the study of doping limits (r2SCAN+rVV10, against HSE06's band edges) gives In2SiO5 (C2/c) a p-type doping limit above the VBM of 1.06 eV and an E_CBM − E_pin for n-type doping of -1.27 eV. the study of doping limits (r2SCAN+rVV10, against HSE06's band edges) gives Al2BaTe4 (No. 10) a p-type doping limit above the VBM of -0.01 eV, an E_CBM − E_pin for n-type doping of 0.05 eV and a higher of the two doping limits, each measured into the gap from its band edge of 0.05 eV. the study of doping limits (r2SCAN, against HSE06's band edges) gives VO2F (Cc) a p-type doping limit above the VBM of 1.92 eV, an E_CBM − E_pin for n-type doping of 1.17 eV and a doping limit (lesser of n-type and p-type) of 1.17 eV. the study of doping limits (r2SCAN+rVV10, against HSE06's band edges) gives Lu2BaTe4 (No. 62) a p-type doping limit above the VBM of -0.67 eV and an E_CBM − E_pin for n-type doping of -0.96 eV.